Computed values

Calculations on the hexagonal yttrium oxysulphide(0001) surface (space group P-3m1, no. 164) with DFT (r2SCAN) yield a surface energy of 1.07 J/m2.
Calculations on LiBeBO3 (space group P-1) with DFT (r2SCAN) yield an elastic shear modulus of 54 GPa and a Young's modulus of 138 GPa.
With the RPA on the bulk modulus (on r2SCAN's orbitals), we obtain for scandium selenide (Sc6Se5) (space group C2/m, no. 12) a random phase approximation (RPA) bulk modulus B of 78.4 GPa.
Calculations on yttrium zirconium nitride (Y4ZrN5) (space group I4/m, no. 87) with DFT (r2SCAN) yield a formation energy per atom of -1.97 eV per atom.
Calculations on the (111) surface of Ca6NbO8 (space group Fm-3m) with DFT (r2SCAN) yield a surface energy of 0.87 J/m2.
Calculations on CuGeSiP3 (space group Cc) with DFT (r2SCAN) yield a formation energy per atom of -0.21 eV per atom.
With DFT (r2SCAN), we obtain for TmMn4Si2 (space group P42/mnm) an elastic shear modulus of 65 GPa and a Young's modulus of 153 GPa.
With hybrid DFT (HSE06), we obtain for BaTe2 (barium ditelluride) (space group I4/mcm, no. 140) a computed E_g of 1.14 eV.